{"formula": "SnTi2Hf", "sg": "P4/mmm", "xc": "r2SCAN", "mean atomic volume [Å^3/atom]": 19}